Simulation summary

## isolated Ti adatom on H-passivated Si(111) with one H per top-layer Si atom, including any reaction with the surface
rev-vdW-DF2 results
remark: the same calculation in r2SCAN+rVV10 missed its lab check; it reacts with the surface, and a lower structure may well be missing
adatom binding energy Eb, free-atom reference (positive = bound): 2.65 eV

## single Ta adatom on a free monolayer of MoS2, with one top S in 16 missing, unreacted with the surface
GGA-PBEsol results
remark: the same calculation in r2SCAN+rVV10 missed its lab check
adatom binding energy Eb, free-atom reference (positive = bound): 6.80 eV